CaNiCuGa (space group R3m, rhombohedral) was studied in r2SCAN, where its Ni–Ga nearest-neighbor distance equals 2.40 Å, its Cu–Ga nearest-neighbor distance equals 2.44 Å and its Ca–Ni nearest-neighbor distance equals 2.78 Å.